compound; system; functional; remark; contact hyperfine coupling to the Zn-67 nucleus [MHz]; smallest-magnitude ⁶⁷Zn A-tensor principal component [MHz]; principal ⁶⁷Zn hyperfine coupling constant of intermediate magnitude [MHz]; principal ⁶⁷Zn hyperfine coupling constant of largest magnitude [MHz]
amorphous InGaZnO4 of low density (5.24 g/cm³); "Zn atom (neighbours O at 1.92, 1.92 and 1.96 Å; nearest metal Ga at 2.66 Å; 2.22 Å from the defect) at an O vacancy holding one H (charge 0; as H on metal; the missing O was bonded to 2 In and 2 Zn; nearest metals In at 2.0 Å, Zn at 2.2 Å, Zn at 2.2 Å, In at 2.2 Å and Ga at 2.7 Å)"; HSE06 on r2SCAN geometries; "not checked against measurements; a learned potential made the glass; it may ionize in a larger cell; the isotropic part lacks core polarization; this form is never the stable one in HSE06"; 167; 152; 164; 185